First-principles data

At the HSE06+D3(BJ) level, Sb substituting for Te (next to 3 Ti) in TiPtTe4 (space group P-3m1) (1 in 16) shows an energy of substitution of 0.9 eV.
At the r2SCAN+SOC level, Ta substituting for Zr (3-fold site) in Zr3AlC2 MAX phase (space group P63/mmc) (1 in 24) shows an energy of substitution of 0.2 eV.
At the N12 level, a Ga(Si) center in La₂RhSi₃ (space group No. 191) (substituted fraction x = 1/12) shows an energy of substitution of 0.6 eV.
According to r2SCAN+rVV10, a Co(Zn) center (site 2 of 3) in Sr₂AuZn₄Sn₃ (space group No. 21) (substituted fraction x = 1/12) has an energy of substitution of 0.6 eV.